Task: estimate the r2SCAN meta-GGA result for tin on the nitrogen site (Sn_N) in tetragonal N3 Nb4 (space group I4/mmm, no. 139) (lowest-energy inequivalent site) (remark: not checked against measurements).
Answer: defect formation energy of dissolved Sn, chemical potentials set by bulk Sn and N2 9.84 eV

Task: estimate the PBEsol on rescaled r2SCAN geometries result for interstitial iodine (I_i) in hexagonal N1 Ta1 (space group P-62m, no. 189) (lowest-energy site, I referenced to gas-phase I2) (remark: not checked against measurements; the small cell strains the interstitial, raising its energy).
Answer: E_sol (no ZPE) 11.95 eV and solution energy including r2SCAN zero-point energy 11.99 eV

Q: What does RPBE on r2SCAN geometries give for manganese on the ruthenium site (Mn_Ru) in cubic Ru1 Si1 (space group Pm-3m, no. 221) (element-rich limits at μi = μi(pure element) or where a vacancy formation energy reaches zero, other compounds neglected) (remark: not checked against measurements)?
A: The solution energy of Mn under Ru-rich conditions, relative to bulk Mn is -0.27 eV and the solution energy of Mn under Si-rich conditions, relative to bulk Mn is -0.74 eV.

Q: What does optB86b-vdW on r2SCAN geometries give for interstitial germanium (Ge_i) in cubic N1 Zr1 (space group Fm-3m, no. 225) (remark: not checked against measurements; it pushes an atom of N off its site)?
A: The Ge defect formation energy (reference: elemental bulk Ge) is 8.12 eV.

Task: estimate the rev-vdW-DF2 on r2SCAN+rVV10 geometries result for one Kr atom in amorphous HfAl2O5 (at one cell's lowest site, centred 2.19 Å from the nearest atom of the undisturbed glass, closest contact Kr to O 2.75 Å) (remark: not checked against measurements; a learned potential made the glass).
Answer: gas insertion energy E_ins (w.r.t. the free gas, negative for binding) 1.77 eV

Q: What does r2SCAN+rVV10 on r2SCAN geometries give for interstitial La in amorphous Al3O3N (in charge state +2, EF = (E_VBM + E_CBM)/2, averaged over the most favourable site per cell) (remark: not checked against measurements; a learned potential made the glass; charge or spin leaves the guest in some cells)?
A: The solution energy with respect to elemental bulk La is -1.41 eV and the dissolution energy with respect to a free La atom is -5.63 eV.

Q: What does optB86b-vdW on r2SCAN geometries give for antimony on the nitrogen site (Sb_N) in cubic Hf1 N1 (space group Fm-3m, no. 225) (remark: not checked against measurements)?
A: The defect formation energy of dissolved Sb, chemical potentials set by bulk Sb and N2 is 10.17 eV.

Q: What does PBEsol on r2SCAN geometries give for rhodium on the titanium site (Rh_Ti) in hexagonal Si3 Ti5 (space group P63/mcm, no. 193) (lowest-energy inequivalent site, rich limits bounded by the elemental phases or spontaneous vacancy formation, competing compounds not considered) (remark: not checked against measurements)?
A: The solution energy of Rh under Ti-rich conditions, relative to bulk Rh is -0.01 eV and the solution energy of Rh under Si-rich conditions, relative to bulk Rh is -1.36 eV.

Q: What does RPBE on r2SCAN geometries give for vanadium on the aluminum site in cubic Al1 Os1 (space group Pm-3m, no. 221) (element-rich limits at μi = μi(pure element) or where a vacancy formation energy reaches zero, other compounds neglected) (remark: not checked against measurements)?
A: The solution energy of V under Os-rich conditions, relative to bulk V is -1.11 eV and the solution energy of V under Al-rich conditions, relative to bulk V is -0.38 eV.

Q: What does optB86b-vdW on r2SCAN geometries give for tin on the zirconium site (Sn_Zr) in orthorhombic Si2 Zr1 (space group Cmcm, no. 63) (remark: not checked against measurements)?
A: The solution energy of Sn relative to bulk Sn and bulk Zr is 4.94 eV.

Task: estimate the r2SCAN meta-GGA result for the V_Mo–N complex in orthorhombic C1 Mo2 (space group Pbcn, no. 60) (5 Mo adjacent to N, host C shifted off the ideal sites, including the cost of creating the vacancy, N supplied by NH3 with H2 evolution, pure Mo as reference for the removed atom) (remark: not checked against measurements).
Answer: E_sol (no ZPE) 3.12 eV and zero-point-corrected energy of solution ΔE_sol 2.70 eV

Q: What does r2SCAN+rVV10 give for one He atom in amorphous Y2O3 (at one cell's lowest site, centred 2.25 Å from the nearest atom of the undisturbed glass, closest contact He to Y 2.32 Å) (remark: not checked against measurements; a learned potential made the glass)?
A: The gas insertion energy E_ins (w.r.t. the free gas, negative for binding) is 0.39 eV and the ZPE correction to the solution energy is 0.06 eV.

Q: What does r2SCAN meta-GGA give for germanium on the nitrogen site (Ge_N) in trigonal N1 Nb2 (space group P-31m, no. 162) (lowest-energy inequivalent site) (remark: not checked against measurements)?
A: The defect formation energy of dissolved Ge, chemical potentials set by bulk Ge and N2 is 5.43 eV.

Q: What does optB86b-vdW on r2SCAN geometries give for a potassium substitutional (K_W) in cubic W (space group Im-3m, no. 229) (remark: not checked against measurements)?
A: The K defect formation energy (reference: elemental bulk K) is 6.87 eV.

Task: estimate the HSE06 on r2SCAN geometries result for an extra Nb atom in amorphous InGaZnO4 (charge +5, Fermi level at mid-gap, mean over cells' lowest sites) (remark: not checked against measurements; a learned potential made the glass).
Answer: dissolution energy with respect to a free Nb atom -13.95 eV

Task: estimate the PBEsol on r2SCAN geometries result for Zn on Al's site in NbAl3 (space group I4/mmm) (the lowest of the inequivalent sites) (remark: not checked against measurements).
Answer: solution energy of Zn relative to bulk Zn and bulk Al 0.34 eV

Q: What does HSE06 on r2SCAN geometries give for an added iridium atom in amorphous silicon oxycarbide with 9% C and no H (charge state 0, averaged over the lowest-energy site in each cell) (remark: not checked against measurements; the glass is a bond-switching model; the glass settled further in some cells)?
A: The dissolution energy with respect to a free Ir atom is -2.85 eV.

Task: estimate the PBEsol on r2SCAN geometries result for silver on the nickel site (Ag_Ni) in cubic Ni3 Si1 (space group Pm-3m, no. 221) (element-rich limits at μi = μi(pure element) or where a vacancy formation energy reaches zero, other compounds neglected) (remark: not checked against measurements).
Answer: solution energy of Ag under Ni-rich conditions, relative to bulk Ag 1.79 eV and solution energy of Ag under Si-rich conditions, relative to bulk Ag 1.08 eV

Task: estimate the r2SCAN meta-GGA result for an interstitial Zr solute atom in hydrogen-containing amorphous silicon nitride (SiN:H, 20% H) (in charge state +2, EF = (E_VBM + E_CBM)/2, averaged over the most favourable site per cell) (remark: not checked against measurements; the glass is a bond-switching model).
Answer: solution energy with respect to elemental bulk Zr 0.27 eV and dissolution energy with respect to a free Zr atom -5.40 eV

Q: What does optB86b-vdW on r2SCAN geometries give for tin on the gold site (Sn_Au) in cubic Al2 Au1 (space group Fm-3m, no. 225) (remark: not checked against measurements)?
A: The solution energy of Sn relative to bulk Sn and bulk Au is 2.12 eV.

Task: estimate the RPBE on rescaled r2SCAN geometries result for Ar trapped at a vacancy of Mo in MoN (space group Pnma) (Ar next to 6 N and 8 Mo, including the vacancy's formation, Ar taken from Ar gas, removed Mo referred to the pure element) (remark: not checked against measurements; the defect's cell may have distorted, which slightly raises its energy).
Answer: E_sol (no ZPE) 8.33 eV and solution energy including r2SCAN zero-point energy 8.39 eV

Q: What does r2SCAN+rVV10 give for one Ne atom in amorphous InGaZnO4 network (lowest-energy solute site in one amorphous cell, centred 2.15 Å from the nearest atom of the solute-free host, minimum solute–host separation r(Ne–O) = 2.40 Å) (remark: not checked against measurements; a learned potential made the glass)?
A: The gas insertion energy E_ins (w.r.t. the free gas, negative for binding) is 0.56 eV and the ZPE correction to the solution energy is 0.04 eV.

Task: estimate the RPBE on r2SCAN geometries result for interstitial Bi in amorphous TiN (relaxation started from the biggest holes in the network, averaged over sites) (remark: not checked against measurements; a learned potential made the glass).
Answer: solution energy with respect to elemental bulk Bi 2.37 eV

Q: What does RPBE on r2SCAN geometries give for interstitial Zn in amorphous NbN (relaxation started from the biggest holes in the network, averaged over sites) (remark: not checked against measurements; a learned potential made the glass; an estimate, as the glass settled further at some sites)?
A: The solution energy with respect to elemental bulk Zn is 1.21 eV.